We ran our DFT code (r2SCAN) on a crystal of GaN with magnesium doping of 10^15.3 per cm³, thermally annealed at 650 °C following 1050 °C growth at anion share 1 under hydrogen at 10^0 bar (remark: hydrogen from H2 or its compound with the anion, whichever gives it the lower chemical potential) and found that its E$_{F}$ at room temperature is 0.282 eV and its acceptor transition level relative to the VBM is 0.218 eV.
When a crystal of GeO$_{2}$ with aluminum doping of 10^15 per cm³, thermally annealed at 950 °C following 950 °C growth at anion share 1 under hydrogen at 10^0 bar is calculated with VASP (PBEsol) (remark: hydrogen from H2 or its compound with the anion, whichever gives it the lower chemical potential), the E$_{F}$ at room temperature is 0.275 eV, the acceptor transition level relative to the VBM is 0.112 eV and the dopant chemical potential relative to saturation is -2.15 eV.
We ran our DFT code (r2SCAN) on a crystal of ZnO grown under hydrogen at 10^−2 bar, anion share 1 and a temperature of 725 °C, with lithium doping of 10^16.7 per cm³ (remark: hydrogen from H2 or its compound with the anion, whichever gives it the lower chemical potential) and found that its E$_{F}$ at room temperature is 0.226 eV, its acceptor transition level relative to the VBM is 0.234 eV, its log₁₀ of the solubility C$_{sol}$ in cm⁻³ is 20.55 and its dopant chemical potential relative to saturation is -1.29 eV.